First-principles data

Formula	Space group	Case	Theory	Remark	Result
diffusion of the pair of substitutional Sn and a vacancy on Si sites along the (114)[1-10] symmetric tilt grain boundary in C11b MoSi2	-	-	RPBE	not checked against measurements	migration barrier (along [1-10]) 3.07 eV; migration barrier (along [22-1]) 3.88 eV; migration barrier in the easiest direction minus the bulk's 2.27 eV
amorphous oxide of In and Ga in the atomic ratio 1:5	-	O atom (bonded to 1 In and 2 Ga; 3.80 Å from the defect) at an O vacancy holding one H (charge -1; as H on metal; the missing O was bonded to 1 In and 2 Ga; nearest metals Ga at 1.8 Å, In at 2.1 Å, Ga at 2.1 Å, Ga at 3.4 Å and Ga at 3.6 Å)	r²SCAN	such values missed their lab check; a learned potential made the glass; metals trap two of the electrons, and in HSE06 such forms are almost never as stable as charge +1	quadrupole coupling C_Q of ¹⁷O 5.33 MHz; field-gradient asymmetry η 0.45
amorphous In-Ga oxide (In:Ga = 3:1)	-	In atom (bonded to 6 O at 2.06 to 2.38 Å), defect-free, quenched sample 7	LAK on r2SCAN geometries	such values missed their lab check, which had only other elements; a learned potential made the glass	quadrupole coupling C_Q of ¹¹⁵In -300 MHz
4H-SiC	P63mc	Si on C's site next to interstitial H, on the hexagonal site of C, net spin 0 μB at charge +1 and 1 μB at charge 0, in a metastable form at charge +1	DD-r2SCAN	one charge is never the lowest (negative U)	mass-weighted displacement ΔQ between the charge states (+1/0) 1.73 amu^½ Å; largest displacement of an atom between the charge states (+1/0) 1.24 Å
heavily phosphorus-doped GaN (P63mc, 2.78% of the nitrogen replaced, 1.2×10²¹ dopant atoms/cm³)	-	regularly spaced neutral dopants, constrained to the pristine r2SCAN cell, no SO coupling	r²SCAN	not checked against measurements	dopant scattering potential for electrons (rms matrix element times cell volume, between states 0.61 Å⁻¹ apart and 1.21 eV from the band edge) 22 eV Å³
gas-phase dissociative electron attachment e⁻ + Ge(OH)(iPr-amd) → Ge(iPr-amd) + OH⁻	-	iPr-amd: N,N'-diisopropylacetamidinato	B2GP-PLYP-D3(BJ)//ωB97X-D3(BJ)	not checked against measurements	thermochemical threshold energy at 0 K 2.38 eV
trigonal lithium metaniobate	-	substitutional vanadium impurity at the niobium site, best-case growth conditions for incorporation, μ_V = -6.32 eV and μ_Nb = -7.45 eV with the elemental standard states as zero	r2SCAN with HSE06 band edges	not checked against measurements	formation energy with Fermi level at valence band top (charge +4) -4.04 eV; formation energy with Fermi level at valence band top (charge +3) -3.04 eV; formation energy with Fermi level at valence band top (charge +2) -1.89 eV; formation energy with Fermi level at valence band top (charge 0) 0.56 eV; formation energy with Fermi level at valence band top (charge -1) 4.10 eV; formation energy with Fermi level at valence band top (charge -2) 7.88 eV
rhombohedral LaAlO3	R-3c	Ti on Al's site	HSE06	-	distance from the Ti atom to its nearest neighbour, O (charge +1) 1.93 Å; displacement of the Ti atom from the lattice site (charge +1) 0.00 Å; distance from the Ti atom to its nearest neighbour, O (charge 0) 1.97 Å; displacement of the Ti atom from the lattice site (charge 0) 0.00 Å; distance from the Ti atom to its nearest neighbour, O (charge -1) 2.03 Å; displacement of the Ti atom from the lattice site (charge -1) 0.00 Å
amorphous As2Se3 network	-	one NH3 molecule, one amorphous cell, at the diffusion path's bottleneck, nearest atom 2.09 Å from its center in the gas-free matrix, minimum penetrant–matrix distance N–As 2.48 Å	rev-vdW-DF2 on r2SCAN+rVV10 geometries	not checked against measurements; a learned potential made the glass; a lower path may be missing	barrier to permeation (highest point of the easiest path through the glass, relative to the free gas) 0.05 eV
3.12 cat.% Sr-doped tetragonal Hf0.5Zr0.5O2 (P42/nmc) with 1.56% compensating plus 1.56% uncompensated vacancies on the O sites	-	stress-free, Zr16Hf15SrO62 SQS supercell, one configuration	PBEsol	the same calculation in r2SCAN+rVV10 missed its lab check; the tetragonal cell is distorted, and is tetragonal only on average; linear only in small fields	mean static permittivity (at fixed strain) 33.6; lowest principal static permittivity (at fixed strain) 26.1; middle principal static permittivity (at fixed strain) 33.6; highest principal static permittivity (at fixed strain) 41.1
monolayer boron phosphide on a polar monolayer of α-In2Se3-type Ga2Se3	-	2×2 on √3×√3 cells, rotated by 30°, the polar layer strained to fit, the polar layer's dipole towards boron phosphide, which lies on its fourfold side	optB86b-vdW	not checked against measurements; sensitive to the choice of valence shells	interlayer binding energy 18.30 meV/Å²; interlayer spacing between the facing atomic planes 3.620 Å
diamond cubic Si	Fd-3m	Pt on Si's site next to interstitial C, net spin 1 μB at charge +1 and 0 μB at charge 0, in a metastable form at charge +1	HSE06	the same atoms are lower as another defect; the spin is unsure	transition level above valence band (+1/0) 0.12 eV; transition level below conduction band (+1/0) 1.02 eV